Calculated properties

crystal & space group & case & functional & result \\
\hline
Mg₂SnSiN₄ & I4̄ & (100) surface plane, 4.7 Å thick & PBE & calculated band gap 0.70 eV \\
B1 AgI & - & Ca_Ag defect, site fraction 1/16 & LDA & substitution energy -2.99 eV \\
perovskite KMgF₃ & - & neutral V_F defect, 40 atoms per supercell, pure elements as reference & PBEsol & defect formation energy 6.78 eV \\
Hf₂Se₃S & P3̄m1 & - & PBE & hole mass (harmonic mean over directions) 0.292 m_e \\